Calculated properties

transition-state theory on RPBE with PBEsol's prefactor run on single Ta adatom at a close-packed step of V(110) (remark: the same calculation in r2SCAN+rVV10 missed its lab check on barriers; the adatom is metastable, as it's lower once it enters or rearranges the surface) finished: rate constant k(25 °C) per path for hops along the step's lower edge = 5.5e+07 s⁻¹, rate constant k(100 °C) per path for hops along the step's lower edge = 4.5e+08 s⁻¹, rate constant k(250 °C) per path for hops along the step's lower edge = 4.9e+09 s⁻¹, rate constant k(400 °C) per path for hops along the step's lower edge = 1.8e+10 s⁻¹